First-principles data

clean ruthenium (0001) surface, reaction [C2H3O2]* + HfCl4 → Cl* + [C2H3O2]HfCl3* at a full inhibitor layer of acetic acid (bound by AcOH → C2H3O2* + ½ H2; 7.6 per nm²), supercell area of 1.57 nm²; r2SCAN+rVV10 (remark: not checked against measurements); transition-state energy referenced to the reactants at infinite separation 1.01 eV; E_TS − E_IS, with the adsorbed state as initial state (IS) 1.38 eV
amorphous Al₂O₃ with 7.2 OH per 100 Å² of surface, reaction [C2H3O2]* + Mo(PhEt)2 → [C2H3O2]Mo(PhEt)* + PhEt (Mo(PhEt)2 = bis(ethylbenzene)molybdenum) at a full inhibitor layer of acetic acid (bound by AcOH + OH* → C2H3O2* + H2O; 5.4 per nm²), less one molecule per cell,, supercell area of 1.11 nm²; HSE06-D3(BJ)//r2SCAN+rVV10 (remark: not checked against measurements; a higher saddle may lie on the way; an unconfirmed saddle; one patch of a glass that a learned potential made; the reference layer relaxed to a lower form; the slab has a lower form); transition-state energy referenced to the reactants at infinite separation 0.93 eV; E_TS − E_IS, with the adsorbed state as initial state (IS) 1.64 eV
clean tungsten (110) surface, reaction MeSO3H → CH3O3S* + H* (by C-H scission; MeSO3H = methanesulfonic acid), supercell area of 1.13 nm²; rev-vdW-DF2//r2SCAN+rVV10 (remark: r2SCAN+rVV10 missed its lab check on barriers; a lower path may exist); transition-state energy referenced to the reactants at infinite separation -0.42 eV
amorphous SiO₂ with 4.1 OH per 100 Å² of surface, reaction [CH3O3S]* + Ru(tmm)(CO)3 → [CH3O3S]Ru(tmm)(CO)2* + CO (Ru(tmm)(CO)3 = tricarbonyl(trimethylenemethane)ruthenium) at a full inhibitor layer of methanesulfonic acid (bound by MeSO3H + OH* → CH3SO3* + H2O; 3.4 per nm²), supercell area of 1.45 nm²; rev-vdW-DF2//r2SCAN+rVV10 (remark: not checked against measurements; from a constrained structure, not a true saddle; one patch of a glass that a learned potential made; the slab has a lower form); transition-state energy referenced to the reactants at infinite separation 1.84 eV; E_TS − E_IS, with the adsorbed state as initial state (IS) 2.38 eV
Cu₂O(100) surface bearing 5.6 bridging OH groups per nm², representing the native oxide of copper, reaction O-H* + Hf(NMe2)4 → O-Hf(NMe2)3* + HNMe2 (Hf(NMe2)4 = tetrakis(dimethylamido)hafnium) at a full inhibitor layer of acetylacetone (enol) (bound by Hacac + OH* → C5H7O2* + H2O; 2.8 per nm²), supercell area of 1.43 nm²; optB88-vdW//r2SCAN+rVV10 (remark: not checked against measurements); transition-state energy referenced to the reactants at infinite separation 1.63 eV; E_TS − E_IS, with the adsorbed state as initial state (IS) 2.43 eV; final-state energy with products adsorbed, relative to reactants at infinite separation 0.84 eV; E(separated products) − E(separated reactants) 0.79 eV
pristine (100) surface of TiN, reaction [C5H9O2]* + MoCl5 → Cl* + [C5H9O2]MoCl4* at a full inhibitor layer of pivalic acid (bound by tBuCOOH → C5H9O2* + ½ H2; 3.9 per nm²), less one molecule per cell,, supercell area of 1.78 nm²; optB88-vdW//r2SCAN+rVV10 (remark: not checked against measurements; from a constrained structure, not a true saddle); transition-state energy referenced to the reactants at infinite separation 1.27 eV
clean molybdenum (110) surface, reaction MoO2Cl2 → MoOCl2* + O* at a full inhibitor layer of methanethiol (bound by MeSH → CH3S* + ½ H2; 7.8 per nm²), less one molecule per cell,, supercell area of 1.54 nm²; optB88-vdW//r2SCAN+rVV10 (remark: not checked against measurements; a higher saddle may lie on the way; the inhibitors move aside, over an unknown barrier); transition-state energy referenced to the reactants at infinite separation -2.18 eV; change in transition-state energy due to the inhibitor (inhibited − uninhibited, most favorable site on each) 2.45 eV
amorphous HfO2 with 6.7 OH per nm², reaction O-H* + Hf(MeCp)2Me2 → O-Hf(MeCp)Me2* + MeCpH (Hf(MeCp)2Me2 = dimethylbis(methylcyclopentadienyl)hafnium) at a full inhibitor layer of bis(dimethylamino)dimethylsilane (bound by SiMe2(NMe2)2 + H* → SiC4H12N* + C2H7N; 1.7 per nm²), 1.19 nm² cell; HSE06-D3(BJ)//r2SCAN+rVV10 (remark: not checked against measurements; a higher saddle may lie on the way; a surface atom is drawn up, over an unknown barrier; an unconfirmed saddle; one patch of a glass that a learned potential made); transition-state energy referenced to the reactants at infinite separation 2.58 eV; change in transition-state energy due to the inhibitor (inhibited − uninhibited, most favorable site on each) 2.74 eV
a-Si₄O₅N₂, reaction Si-O + H2O → Si-OH + H-O of one molecule with one Si-O bond, at one 1.67 Å bond selected for a low product energy, attacked Si coordinated by 3 O and 1 N, leaving O by 2 Si, Si–O–Si angle 91°; rev-vdW-DF2 on r2SCAN+rVV10 geometries (remark: barely checked against measurements; a learned potential made the glass; probably about 0.2 eV too low, to judge by coupled cluster on molecules; the highest of 3 saddles); saddle-point energy (isolated molecule + pristine glass taken as zero) 0.52 eV; barrier height from the molecule's lowest-energy configuration adjacent to the bond 1.08 eV
amorphous Ta₂O₅ with 4.7 OH per 100 Å² of surface, reaction [C5H7O2]* + Ru(tmm)(CO)3 → [C5H7O2]Ru(tmm)(CO)2* + CO (Ru(tmm)(CO)3 = tricarbonyl(trimethylenemethane)ruthenium) at a full inhibitor layer of acetylacetone (enol) (bound by Hacac + OH* → C5H7O2* + H2O; 3.1 per nm²), supercell area of 1.27 nm²; HSE06-D3(BJ)//r2SCAN+rVV10 (remark: not checked against measurements; an unconfirmed saddle; one patch of a glass that a learned potential made; the slab has a lower form); transition-state energy referenced to the reactants at infinite separation 1.58 eV; E_TS − E_IS, with the adsorbed state as initial state (IS) 2.31 eV
a-Si₃N₄ slab terminated by NH₂ (4.3 nm⁻²) and NH (4.3 nm⁻²), reaction N-[C2H6ClSi]* + MoCl5 → N-MoCl4* + [C2H6ClSi]Cl at a full inhibitor layer of dichlorodimethylsilane (bound by SiMe2Cl2 + H* → SiC2H6Cl* + HCl; 2.6 per nm²), less one molecule per cell,, supercell area of 1.16 nm²; HSE06-D3(BJ)//r2SCAN+rVV10 (remark: not checked against measurements; a structure isn't fully relaxed; from a constrained structure, not a true saddle; its edge-sharing tetrahedra may be unusually reactive; one patch of a glass that a learned potential made; the slab has a lower form); transition-state energy referenced to the reactants at infinite separation 3.16 eV; E_TS − E_IS, with the adsorbed state as initial state (IS) 4.55 eV
Si₂₂C₂₂O₃₃H₆₆ model of organosilicate glass (SiCOH) with a methyl-to-silicon ratio of 1, reaction Si-O + HF → Si-F + H-O of one molecule with one Si-O bond, at one Si–O–Si linkage of 137°, 1.64 Å breaking bond selected for a low-energy saddle point, target Si bonded to 2 O and 2 C, leaving O to 2 Si; r2SCAN on r2SCAN+rVV10 geometries (remark: barely checked against measurements; the glass is a bond-switching model; probably about 0.2 eV too low, to judge by coupled cluster on molecules; the highest of 2 saddles); saddle-point energy (isolated molecule + pristine glass taken as zero) 0.70 eV; barrier height from the molecule's lowest-energy configuration adjacent to the bond 1.09 eV